Calculated properties

Within r²SCAN, for the best-conducting or the mean polarisation, In₉Cu₂N₈ (space group I4̄m2) is found to have an interband onset energy (interband ε₂ = 1, best-conducting or average polarisation) of 0.59 eV and a lowest plasmon energy (best-conducting or mean polarization) of 0.50 eV.
Ga₉Zn₃O₁₆ (space group P4̄m2) was studied in r²SCAN, for the best-conducting or the mean polarisation, where its interband onset energy (interband ε₂ = 1, best-conducting or average polarisation) equals 5.57 eV and its lowest plasmon energy (best-conducting or mean polarization) equals 1.43 eV.